## ZrSi4C5 in #160
r2SCAN results
average volume per atom: 11 Å³/atom